We ran r2SCAN on Ti4GaSn (space group #187) (-4.5% biaxial strain in the (11-20) plane, other dimensions held) and found that its computed E_gap is 0.00 eV. Experimentally, Ga2O3 (C2/m) has a smallest direct gap of 4.9 eV (β, ARPES). When β-gallium oxide is calculated with CAM-B3LYP, the computed Eg (direct) is 7.323 eV.